Calculated properties

At the GGA-PBEsol level, HfTaPd10 (space group C2/m) shows a calculated bandgap energy of 0.00 eV.